At the PBEsol level, Pd9Au2Ag [P4/mmm, #123] shows an electronic DOS in a window of about ±0.4 eV centered on the Fermi energy of 1.240 states/eV per atom. At the PBEsol level, La2Pt2Si3Ge [Amm2] shows a cell volume per atom of 19.5 Å³ per atom. According to LDA, the (010) surface of K2HgTe2 [C2/m] (7.0 Å film) has a CBM depth below vacuum of 3.33 eV. According to MACE-MPA-0 (machine-learned potential), the (11-20) surface of Zr2S3 [R-3, #148] (6.1-Å-thick slab) has a surface energy σ of 0.58 J m-2. According to r²SCAN+D3(BJ), Ga_Hf in CdI2-type hafnium disulfide (1 of 9 replaced) has a lattice parameter a of 3.625 Å, a length of lattice vector c of 5.754 Å, an average distance from the dopant site to its 6 nearest neighbors of 2.487 Å and a change in cell volume per atom of -2.373 %. At the PBEsol+SOC level, the (110) surface of SmTl [Pm-3m] (5.5 Å film) shows a surface energy σ of 0.73 J m-2. According to MACE-MPA-0 (machine-learned potential), Zn2Al7 [P-31m, #162] has an elastic tensor component C44 of 22.73 GPa, a Poisson's ratio (Hill) of 0.377, a longitudinal sound velocity vl (polycrystalline) of 5.334 km/s, a polycrystalline transverse sound velocity of 2.371 km/s and a θD^el of 314.3 K. At the vdW-DF-cx level, S_O in Sr3CaIrO6 [R-3c, #167] (1 of 24 replaced) shows a net spin magnetisation per cell of 3.972 μB and a largest atomic spin magnetic moment of 0.574 μB. According to r²SCAN, neutral S_Pb (site 1 of 3) in Pb5SnS6 [C2/m, #12] (supercell of 36 atoms) has an average outward displacement of the defect's nearest neighbors of 0.289 Å and a greatest distance moved by any host atom of 0.665 Å. At the N12 level, PtPd3As [C2/m, #12] shows a formation energy of -0.31 eV/atom. At the LDA level, RbUAuSe3 [Cmcm, #63] shows a calculated VBM–CBM gap of 0.00 eV. At the HSE06 level, neutral V_In in InNiSb [F-43m, #216] (24-atom simulation cell, with respect to the elemental phases) (remark: doubtful: it includes the strain energy of another functional's geometry) shows a ΔEf of 0.79 eV. According to mBEEF, the (100) surface of Sc5GaTe4 [I4/m, #87] (9.1-Å-thick slab) (remark: doubtful: it includes the strain energy of another functional's geometry) has a surface energy σ of 0.80 J m-2. At the N12 level, Pt_Co in CoNi3Ge2Si2 [Amm2, #38] (1 of 4 replaced) shows an electronic DOS in a window of about ±0.4 eV centered on the Fermi energy of 0.248 states/eV per atom. According to PET-OMAD-S (machine-learned potential), Hf5Ti3C2N4 [P1, #1] has a formation energy of -1.39 eV/atom. According to optB88-vdW, the (100) surface of Ba3Sr2Ca [Cmmm] (6.6 Å film) (remark: doubtful: it includes the strain energy of another functional's geometry) has a surface energy σ of 0.37 J m-2. According to HISS, the (010) surface of Na2AuCoO4 [Amm2, #38] (5.4-Å-thick slab) (remark: not the ground state) has an ionisation energy of 6.07 eV. At the PBEsol+D3(BJ) level, a 2D slab of HgNO3I [Pnma, #62] (1L) shows a CBM depth below vacuum of 4.12 eV. At the GW (G0W0@r²SCAN) level, Pd substituting for Al in YAlO3 [Pnma] (12.5% Pd) (remark: doubtful) shows a calculated max. energy gap near EF of 2.683 eV. At the PET-OMat-S (machine-learned potential) level, a neutral La vacancy in La2Ni9Si [Cmmm] (36-atom cell, from the pure elements) shows a ΔEf of 4.38 eV. At the r²SCAN+D3(BJ) level, neutral V_Ca in Ca2ScRh7P3 [I-4m2, #119] (supercell of 26 atoms) shows an electronic DOS in a window of about ±0.4 eV centered on the Fermi energy of 0.608 states/eV per atom. At the HSE06 level, the (100) surface of tetragonal CsAgCl2 (7.4-Å-thick slab) shows a CBM depth below vacuum of 2.36 eV. At the SG4 level, neutral Y_Pt in YPt2Cu [P4/mmm, #123] (32-atom simulation cell, with respect to the elemental phases) (remark: doubtful: it includes the strain energy of another functional's geometry) shows a ΔEf of 2.09 eV. According to r²SCAN, Ni3In7 [Im-3m, #229] has a lattice parameter a of 9.187 Å. Experiment gives it a = 9.18 Å (γ brass with voids, composition uncertain, 70-72 at.% In).